First-principles data

r²SCAN gives As3 Ge2 P1 Zn2 (space group C2) a volume of 21.8 Å³/atom. r2SCAN+rVV10 gives As1 Ga1 S1 Zn1 (space group Pmm2) a volume of 21.1 Å³/atom. r²SCAN gives La3P2Se (space group P-3m1) a volume of 28.1 Å³/atom. r²SCAN predicts that Cd1 Cu2 Se4 Si1 (space group I4̄2m) (spin-unpolarized) has a volume of 22.4 Å³/atom. r2SCAN+rVV10 gives F4 Hg1 Mg1 (space group Cmc2₁) a volume of 12.3 Å³/atom. r²SCAN gives As4 Ba3 Pt2 Zn2 (space group P3̄m1) a volume of 25.2 Å³/atom. r²SCAN predicts that Cl1 S24 Ta48 (space group P1̄) (spin-unpolarized) has a volume of 17.8 Å³/atom. r2SCAN+rVV10 predicts that TaPtTe5 (space group Cmcm) has a volume of 28.2 Å³/atom.